PBE predicts that monoclinic tantalum niobium oxide (TaNbO5) (Pm) (biaxial ε_∥ = +2%, (010) plane) has an energy relative to the unstrained cell of 14.59 meV/atom and a mean in-plane stress, positive in tension of 7.612 GPa.
LDA gives Zn2Ge3Pb3O8 (P4mm) (remark: doubtful: it includes the strain energy of another functional's geometry) a formation energy of -1.23 eV/atom.
PBEsol gives Ba3HfSnO7 (I4mm) a density of 7.313 g/cm³, a mean distance to the nearest neighbour of 2.236 Å, a lattice constant a of 4.157 Å, a lattice constant c of 21.58 Å and a mean distance from the Ba site to its first shell of neighbours of 2.890 Å.
TPSS predicts that Ag3AsS3 (R3c) (-3.6% biaxial strain in the (0001) plane, other dimensions held) has a hole mass (harmonic mean over directions) of 0.466 m_e.
GW (G0W0 from PBEsol) predicts that FeSeS (Pmn21) (+1.2% biaxial strain in the (100) plane) has a calculated band gap of 0.70 eV.
LAK predicts that orthorhombic molybdenum cobalt boride (MoCo2B4) (Immm) (remark: doubtful: it includes the strain energy of another functional's geometry) has a formation energy of -0.24 eV/atom.
CHGNet 0.3.0 (machine-learned potential) predicts that stannite SnZnCu2S4 (biaxial ε_∥ = +0.8%, (001) plane) has an energy relative to the unstrained cell of 0.318 meV/atom and a mean in-plane stress, positive in tension of 0.259 GPa.
LDA gives tetragonal NiCoGeSi (P4mm) (remark: doubtful) a density of states within about 0.2 eV of the Fermi level of 0.492 states/eV per atom.
HSE06 predicts that cubic BiK3 (Fm-3m) has a calculated smallest direct gap of 0.745 eV.
r2SCAN gives trigonal barium cadmium antimonide (BaCd2Sb2) (P-3m1) (keeping the BaCd2As2 lattice) (remark: without LO-TO splitting) a highest zone-center phonon of 177 cm-1.
HSE06 predicts that rhombohedral lithium lanthanum iron oxide (LiLa2FeO6) (R-3) (biaxial ε_∥ = -2.4%, (0001) plane) has a magnetic moment of 0.30 μB/atom.
rigid-ion Morse (force field) predicts that MgZn3O4 (Amm2) (+2.25% uniaxial strain along [001]) has a volume of 12.4 Å³/atom.
PBE gives a two-dimensional structure of tin sulfide (SnS2) (keeping the WS2 lattice) a density of states within about 0.2 eV of the Fermi level of 0.540 states/eV per atom.
PBE+U gives tetragonal strontium europium bismuth antimonide (SrEu2BiSb4) (I4/mcm) a lattice constant a of 8.973 Å and a lattice constant c of 12.93 Å.
r2SCAN predicts that a sheet of InTe has an ionization potential of 5.66 eV.
rev-vdW-DF2 predicts that trigonal Ge2As2Te5 (P-3m1) (uniaxially strained by +3% along [11-20], zero transverse strain) (remark: doubtful: the gap is so narrow that the bands may be inverted) has a hole mass (harmonic mean over directions) of 0.190 m_e.
PBEsol predicts that tetragonal molybdenum rhenium oxide (MoRe2O9) (P4/mmm) (biaxial ε_∥ = +2%, (100) plane) has a lattice constant c of 11.56 Å, a density of 6.082 g/cm³, a mean distance to the nearest neighbour of 1.896 Å, a shortest distance from Mo to its first shell of neighbours of 1.880 Å, a longest distance from Mo to its first shell of neighbours of 1.967 Å and a strain normal to the (100) plane of -0.324 %.
PBE predicts that Ge2HfSnO6 (P4/mmm) has a volume of 13.5 Å³/atom.
PBEsol gives rhombohedral copper cadmium manganese chloride (Cu2CdMnCl6) (R3) an electron effective mass of 0.60 m_e.
PET-OMAD-S+D3(BJ) (machine-learned potential) predicts that SnSiC2 (P63mc) (-2.4% biaxial strain in the (0001) plane, other dimensions held) has an energy relative to the unstrained cell of 20.11 meV/atom and a mean in-plane stress, positive in tension of -11.22 GPa.
PBE+U gives Ca3MnIrO6 (R-3c) a lattice constant a of 9.282 Å and a lattice constant c of 11.14 Å.
PBE predicts that tetragonal PbCs2GeBr6 (P4/mmm) has a calculated band gap of 1.04 eV.
SevenNet-0 (machine-learned potential) predicts that B2 GaCo (biaxial ε_∥ = +2%, (110) plane) (remark: without LO-TO splitting) has a highest zone-center phonon of 202 cm-1.
PBEsol predicts that rhombohedral indium gallium oxide (InGaO3) (R3) has a formation energy of -1.73 eV/atom.
SevenNet-l3i5+D3(BJ) (machine-learned potential) predicts that zinc-blende AlP (F-43m) (biaxial ε_∥ = +2.4%, (110) plane) (remark: without LO-TO splitting) has a highest zone-center phonon of 395 cm-1. As measured, unstrained AlP (F-43m) has a zone-centre TO phonon of 54.6 meV (300 K).
PBEsol predicts that LaTaO4 (P2/c) (+1% uniaxial strain along [001]) has a hole mass (harmonic mean over directions) of 1.851 m_e, an energy relative to the unstrained cell of 0.784 meV/atom and a uniaxial stress, positive in tension of 1.837 GPa.
HSE06 predicts that cubic LaGeAlTiO6 (F-43m) has a calculated band gap of 4.08 eV.
PBE+D3(BJ) gives SrMg (Pm-3m) (remark: without LO-TO splitting) a highest zone-center phonon of 176 cm-1.
LDA gives cubic Fe (Fm-3m) (remark: doubtful) an elastic constant C44 of 279.4 GPa, a Poisson's ratio (Hill average) of 0.257, a longitudinal speed of sound in a polycrystal of 7.957 km/s, a transverse speed of sound in a polycrystal of 4.551 km/s and an elastic Debye temperature of 707.8 K. Experimentally, Fe (Im-3m) has a longitudinal speed of sound of 5900 m/s (typical value) and a Debye temperature of 460 K (298 K, calorimetric, from heat capacity). Experimentally, Fe (α, Im-3m) has a transverse speed of sound of 3.24 km/s (298 K). Experimentally, Fe (α, bcc, Im-3m) has a Poisson's ratio of 0.28.
r2SCAN gives monoclinic Ni2Co2SiGe3 (Pm) a density of states within about 0.2 eV of the Fermi level of 0.331 states/eV per atom.
SevenNet-l3i5 (machine-learned potential) predicts that tetragonal barium strontium hafnium oxide (BaSr2Hf3O9) (P4/mmm) has a bulk modulus of 162 GPa.
PBE+D3(BJ) predicts that hexagonal tantalum vanadium molybdenum selenide (TaVMo2Se8) (P-6m2) has a density of states within about 0.4 eV of the Fermi level of 0.325 states/eV per atom, a spin polarisation near the Fermi level of -12.89 % and a largest spin moment on one atom of 0.834 μB.